abstraction TS for RhCl3(g) + SiCl3(g) → RhCl2(g) + SiCl4(g), doublet PES | ωB97X-D3(BJ) | summed atomic spin populations Σρ_spin of the reactant 1 fragment 0.20
4H-SiC (space group P63mc), silicon divacancy, Si_h–Si_k site pair, M(q = -2) = 6 μ_B, M(q = -3) = 5 μ_B, metastable state for q = -2 and for q = -3 | DD-r2SCAN (remark: the same atoms are lower as another defect; the pair isn't bound at some charges; such barriers missed their lab check, and real ones can be far lower) | Marcus barrier for conduction-band electron capture by the -2 charge state 0.07 eV